Computed values

Q: What does DD-RSH-CAM give for a H_i center in Ge?
A: The nearest-neighbour H–Ge distance, charge state +1 is 1.65 Å and the nearest-neighbour H–Ge distance, charge state -1 is 1.70 Å.